Calculated properties

amorphous SiO2 with 4.1 F atoms/nm², Hf atom (in C4H12HfO4; bonded to 4 O, and to O of the surface) of reacted Hf(OMe)4 (split into C3H9HfO3 (on O) and CH3O (on Si)), coverage 0.69 per nm² by r2SCAN ΔSCF on r2SCAN+rVV10 geometries (remark: its lab check passed, but had no case like this; one small patch, and a learned potential made the glass; the surface is metastable, as it has a lower form; its calibration, in a metal, may not carry over; other products may be lower; less sure for a transition metal in a compound) => Hf 4f7/2 BE (vs. E_vac of the adsorbate-free surface, one-point calibration to experiment) 21.99 eV
polar orthorhombic (Pca21) Hf0.5Zr0.5O2 with Sc on 6.25% of the cation sites and compensating vacancies on 1.56% of the O sites, (001) film at 0% biaxial strain, one quasi-random Hf15Zr15Sc2O63 cell, uniform polarization reversal through the tetragonal structure by HSE06 on r2SCAN+rVV10 geometries (remark: not checked against measurements) => polarization reversal barrier 47.3 meV per formula unit
heavily boron-doped Si3Ge (P-4m2) with 4.17% silicon-site substitution (1.5×10²¹ cm⁻³), ordered alloy, periodic array of neutral dopants, site beside 4 Si, at the undoped r2SCAN lattice, site symmetry -42m by r2SCAN meta-GGA (remark: not checked against measurements; another form is close in energy, and other methods may prefer it) => change in Fermi level penetration into the valence band caused by the spin–orbit interaction (undoped host, rigid-band model, matched hole concentration) 0.037 eV
self-localized holes in the peroxide configuration (q = +2) in an amorphous In-Zn-O network with 1 In to every 5 Zn, on atoms within a few Å of an O site at the top of the valence band, originally bonded to Zn at 1.89 Å, Zn at 1.91 Å, Zn at 1.93 Å by HSE06 hybrid DFT (remark: a learned potential made the glass; not checked against measurements, and a related check on crystals missed; one site in one model) => E_CBM - E(2+/0) 1.64 eV, E(2+/0) - E_VBM 0.41 eV
Cu atom added to borophosphosilicate glass (3 B : 2 P : 14 Si), mean over cells' lowest sites by HSE06 on r2SCAN geometries (remark: not checked against measurements; the glass is a bond-switching model) => E(2+/+) - E_VBM 1.04 eV, E(+/−) - E_VBM 4.82 eV
H3O⁺-promoted hydrolysis of the Si–N bond of the Si3N4 model cluster Si(NH2)3-NH2 in water, 3 further explicit waters, etchant at 1 mol/L, associative path by LC-ωPBE-D3(BJ)/SMD//B3LYP-D4 (remark: this method missed its lab check; ωB97M-V's Si-N barriers are far below those from measured etch rates) => largest free energy barrier at 25 °C measured from the reactants or any preceding minimum 44.8 kJ/mol, base-10 logarithm of the per-bond Eyring rate in s⁻¹ at 25 °C and an etchant concentration of 1 mol L⁻¹ 4.9
non-crystalline Si3N4 with 4.3 surface NH2 and 4.3 surface NH per square nanometer, HfCl4 adsorbed on a full inhibitor layer of butylamine (bound by BuNH2 → C4H11N*; 1.7 per nm²), less one molecule per cell,, 1.16 nm² cell, gas at 10 Pa by transition-state theory on HSE06-D3(BJ)//r2SCAN+rVV10 (remark: not checked against measurements; one patch of a glass that a learned potential made; the slab has a lower form; with estimated vibrations) => log10 of the equilibrium site occupancy (fraction of sites) by the intact molecule at 250 °C, neglecting reactions 0.0
gaseous Al(NEtMe)3, name: tris(ethylmethylamido)aluminium by PBE0-D3(BJ)//ωB97X-D3(BJ) (remark: not checked against measurements; the ion is at best metastable) => electron affinity (adiabatic) -0.08 eV, vertical detachment energy (VDE) of the anion 0.99 eV
isolated neutral Mg–Ti atom pair, lowest electronic state found, head-on collision, by centre-of-mass energy by scalar-relativistic CCSD(T) (remark: not checked against measurements) => internuclear separation at closest approach for E = 1000 eV 0.4195 Å, internuclear separation at closest approach for E = 3000 eV 0.2638 Å
yttrium-doped wurtzite Al0.83Sc0.17N (2.08% of cation sites), stress-free, one quasi-random Al39Sc8YN48 cell, single domain by r2SCAN meta-GGA (remark: not checked against measurements) => piezoelectric coefficient e33 1.88 C/m², piezoelectric coefficient e31 -0.65 C/m², piezoelectric coefficient e15 -0.30 C/m², e31,f -1.48 C/m²
gaseous SiCl(NMe2)⁺, doublet, cation of: chloro(dimethylamido)silicon by ωB97X-D3(BJ) => Si-Cl internuclear distance 1.978 Å, Si-N internuclear distance 1.640 Å, θ(Cl–Si–N) 122 °
gaseous Ga2Cl4H2 in the saturated vapor over solid Ga2Cl4H2, molecular crystal, space group C2/c, 2 formula units per primitive cell by rev-vdW-DF2 (remark: this method missed its lab check on differences between like compounds; melting and decomposition are ignored; a very soft mode may overstate the entropy and pressure; this functional's sublimation energies depend on the pseudopotentials) => mol. frac. at temp. where VP is 1 Torr 1
aqueous conversion of [CeCl(OH)(H2O)6]²⁺ (dodecahedral, singlet) to [CeCl(OH)(H2O)7]²⁺ (capped square antiprismatic, singlet), balanced by liquid water by LC-ωPBE-D3(BJ)/SMD//B3LYP-D4 with no outer waters (remark: not checked against measurements) => ΔG°(25 °C) 20.7 kJ/mol
carbon (C) (Fd-3m, cubic), substitutional cadmium, with the pure elements as reservoirs by HSE06 hybrid DFT (remark: not converged with the cell's size; not checked against measurements) => defect formation energy at the valence band maximum (q = -2) 22.02 eV
carbon-depositing step CCHCCHCHCC* → CCHCHCCHC* + C* on the (0001) face of ruthenium by harmonic transition-state theory on optB88-vdW//rev-vdW-DF2 (remark: the same calculation in rev-vdW-DF2 missed its lab check on barriers) => log10 k_fwd (s⁻¹) at 200 °C 1.0, log10 k_fwd (s⁻¹) at 300 °C 3.1, log10 k_fwd (s⁻¹) at 400 °C 4.6, log10 of the backward rate constant in site⁻¹ s⁻¹ at 300 °C and unit coverages -2.8
hydroxylated monoclinic HfO2(-111) with 2.3 terminal and 2.3 bridging OH/nm², reaction O-H* + HfI4 → O-HfI3* + HI (first ligand exchange), 1.31 nm² cell by rev-vdW-DF2//r2SCAN+rVV10 (remark: not checked against measurements; other bonds change too) => E_ads before reaction (negative = bound) -2.35 eV
c-indium(III) oxide, indium-site chromium, on the In site with 6 O neighbours at a mean 2.19 Å, net spin 2 μB at charge +1 and 3 μB at charge 0, in a metastable form at charge 0 by DD-r2SCAN => configuration coordinate displacement ΔQ for the +1/0 transition 1.92 amu^½ Å, maximum displacement of any atom between the q = +1 and q = 0 geometries 0.19 Å
pseudomorphic Al overlayer on W(100) by RPBE (remark: the same calculation in r2SCAN+rVV10 missed its lab check on wetting) => differential formation energy per atom of monolayer 1, unstrained bulk metal reference (wetting if negative) -1.72 eV, ΔE per atom for adding monolayer 2 from unstrained bulk metal 0.10 eV, ΔE per atom for adding monolayer 3 from unstrained bulk metal -0.22 eV, difference in surface energy between the 1 ML-covered and clean substrate, film atoms referenced to the bulk metal -2.69 J/m², first-layer binding energy per atom with respect to isolated gas-phase atoms (positive if bound) 4.87 eV, overlayer-to-subsurface energy difference per atom, E_sub − E_surf, for the first ML capped by one substrate layer 2.22 eV
bare RuAl(110), surface Ru atom (bonded to 6 Al and 4 Ru, and to Cl and Ga of the adsorbate; 0.2 Å above the adsorbate-free surface's top heavy atom) beside reacted GaCl3 (split into ClGa (on Ru) and 2 × Cl (on Al and Ru)), coverage 1.00 per nm² by r2SCAN ΔSCF on r2SCAN+rVV10 geometries (remark: its lab check passed, but had no case like this; its calibration, in a metal, may not carry over; other products may be lower) => Ru 3d5/2 BE (vs. E_F, one-point calibration to experiment) 278.80 eV
elementary step MoO(HCl)(NH2)Cl* → MoO(NH2)Cl* + HCl* on the Mo/N termination of β-Mo2N(001) by rev-vdW-DF2 (remark: this method missed its lab check) => activation energy from the adsorbed reactant 0.27 eV
NiSi2 (Fm-3m), randomly placed Ge atoms on Si sites, 12.1 per 100 lattice sites, or 18% of the Si sites by DFT (PBEsol) => mass density 5.39 g/cm^3, volumetric strain with respect to the ideal crystal with an equal number of sites (error bar of at least 0.5 percentage points) 3.1 %
the reaction cyclo[CH2CH2CHCHCH2CHCHCH]* → cyclo[CH2CHCHCH2CHCHCHCH]* + H* on Cu(111) by RPBE//rev-vdW-DF2 (remark: not checked against measurements) => reaction energy with each species adsorbed separately 0.90 eV
CuAu-ordered GaAlAs2, gallium-site antimony, an ordered alloy by DD-RSH-CAM => r_min(Sb–As), charge state q = +2 2.58 Å, displacement of Sb from the lattice site in charge state +2 0.01 Å, r_min(Sb–As), charge state q = +1 2.65 Å, displacement of Sb from the lattice site in charge state +1 0.06 Å, r_min(Sb–As), charge state q = 0 2.68 Å, displacement of Sb from the lattice site in charge state 0 0.27 Å
silicon nitride wet-etch step in which water, aided by HF, cleaves the Si-N bond of the model cluster Si(NH2)3-NHSiH3 in aqueous solution, 3 further explicit waters, etchant at 1 mol/L, associative path by PBE0-D3(BJ)/SMD//B3LYP-D4 (remark: this method missed its lab check; the change with temperature is unreliable; ωB97M-V's Si-N barriers are far below those from measured etch rates) => base-10 logarithm of the per-bond Eyring rate in s⁻¹ at 80 °C and an etchant concentration of 1 mol L⁻¹ 7.3